DFT results

Zr4RhSi (zirconium rhodium silicide) (space group I422)
functional: DFT (r2SCAN)
bulk resistivity times mean free path along the axis where the product is largest: 37.3 ×10⁻¹⁶ Ω m²

CoNi2Cu intermetallic (space group R3m)
functional: DFT (r2SCAN)
C11: 358 GPa
C12: 163 GPa
C13: 108 GPa
C33: 363 GPa
C44: 60.7 GPa
C14: -16.0 GPa